Crystal & Space group & System & Functional & Surface energy [J/m²] \\
\hline
BNi$_6$Si$_2$ & #189 & (11-20) surface plane, NM calculation & DFT (r2SCAN) & 2.4 \\